First-principles data

Task: estimate the r²SCAN result for an N dangling bond (backed by two Si) with S in place of the N near the interface of SiO2 on Si3N4 (4.4 Å deep in a-Si3N4, measured from interface 1) (remark: one site in one model; one charge is only metastable; the glass itself may hold the carrier; the same calculation in HSE06 missed its lab check).
Answer: thermodynamic transition level ε(+2/+1) relative to the valence band maximum of amorphous Si3N4 -0.43 eV, thermodynamic transition level ε(+2/0) relative to the valence band maximum of amorphous Si3N4 -0.37 eV and thermodynamic transition level ε(+1/0) relative to the valence band maximum of amorphous Si3N4 -0.31 eV